Simulation summary

DFT-r2SCAN run on ScAu (Pm-3m, cubic), dilute Ir impurity (remark: it replaces Au) finished: solution energy at the solubility limit = 0.13 eV, solute-induced volume change = -5.7 Å³ per solute atom
r2SCAN+rVV10 run on InBi (P4/nmm, tetragonal), dilute Mg impurity (remark: it replaces In) finished: solution energy at the solubility limit = 0.38 eV, solute-induced volume change = -2.0 Å³ per solute atom
DFT-r2SCAN run on TbAgPb (P63mc, hexagonal), dilute S impurity (remark: it replaces Pb) finished: solution energy at the solubility limit = 2.79 eV, solute-induced volume change = -10.5 Å³ per solute atom
DFT-r2SCAN run on B1 TaC, dilute As impurity (remark: it replaces C) finished: solution energy at the solubility limit = 3.67 eV, solute-induced volume change = 13.3 Å³ per solute atom
DFT-r2SCAN run on Cu3Sn (P63/mmc, hexagonal), dilute Ga impurity (remark: it replaces Sn) finished: solution energy at the solubility limit = 0.08 eV, solute-induced volume change = -7.0 Å³ per solute atom
DFT-r2SCAN run on rutile-type RuO2, dilute oxygen-site carbon (CO) finished: solution energy at the solubility limit = 2.94 eV, solute-induced volume change = 0.5 Å³ per solute atom
DFT-r2SCAN run on BaMo6S8 (R-3, rhombohedral), dilute Zn impurity (remark: it replaces Ba) finished: solution energy at the solubility limit = 1.25 eV, solute-induced volume change = -6.1 Å³ per solute atom
DFT-r2SCAN run on TiNiSi-type MnCoSi, dilute Sb impurity (remark: it replaces Si) finished: solution energy at the solubility limit = 1.73 eV, solute-induced volume change = 10.4 Å³ per solute atom